triclinic Na3(H2SO4)(HSO4)3 in P1, triclinic | r²SCAN shifted to the HSE06 gap | refractive index at long wavelengths: 1.52 | electronic permittivity: 2.31 | refractive index at 589 nm: 1.53 | birefringence at long wavelengths: 0.047 | birefringence at 589 nm: 0.048 | Abbe number: 88
monoclinic Sc3Ti3In2 in Pm, monoclinic | r²SCAN | magnetisation: 0.48 T | spin polarisation at Fermi level: 70 %
monoclinic Rb2AgPa2Se6 in C2/m, monoclinic | r²SCAN+rVV10 | calculated least direct gap: 0.48 eV | calculated band gap with spin-orbit coupling: 0.29 eV
orthorhombic SrNiPdIn5 in Imm2, orthorhombic | r²SCAN | states at the Fermi level: 0.29 per eV per atom
tetragonal MgCu4ZnGa2 in P4/mmm, tetragonal | r²SCAN | mean Bader charge (Mg): 1.60 e | mean Bader charge (Cu): -0.41 e | mean Bader charge (Zn): 0.27 e | mean Bader charge (Ga): -0.12 e
tetragonal LaZnIn5 in P4/mmm, tetragonal | r²SCAN | electrons per atom (filled shells, La 5d): 2.5 | band centre from the Fermi level (filled shells, La 5d): -2.55 eV | electrons per atom (filled shells, La 4f): 0.2 | band centre from the Fermi level (filled shells, La 4f): -1.16 eV | electrons per atom (filled shells, Zn 3d): 9.9 | band centre from the Fermi level (filled shells, Zn 3d): -7.92 eV
rhombohedral La2Pd2Se in R-3m, rhombohedral | r²SCAN+rVV10 | interband ε2 (0.5 eV): 14 | interband ε2 (0.75 eV): 20 | interband ε2 (1 eV): 21 | interband ε2 (1.25 eV): 17 | interband ε2 (1.5 eV): 22 | interband ε2 (2 eV): 11
tetragonal LaRuRhAs2 in I-4m2, tetragonal | r²SCAN | states at the Fermi level: 0.42 per eV per atom